First-principles data

Compound	Space group	Functional	Remark	Energy of formation [eV/atom]
Co1 Cu1 Ti2	P4/mmm	DFT (r2SCAN)	doubtful	-0.24
Li1 O4 Rb1 W1	P63	hybrid DFT (HSE06)	-	-2.26